DFT results

| compound | symmetry | method | magnetic moment [μB/atom] |
|---|---|---|---|
| Be2B2O5 | No. 60 | r2SCAN | 0.0 |
| LuZnHfN3 | No. 160 | r²SCAN+rVV10 | 0.0 |
| Si4BC4P | R3m | r²SCAN+rVV10 | 0.0 |
| ordered Sn0.5Ge0.5Te | No. 26 | r2SCAN | 0.0 |
| Nb11Bi2 | I4/mmm | PBEsol | 0.0 |
| NbMo6N4 | No. 12 | r2SCAN | 0.0 |
| trifluoroamine oxide | No. 205 | r2SCAN | 0.0 |
| Mo5SiP4 | P-6m2 | r2SCAN | 0.0 |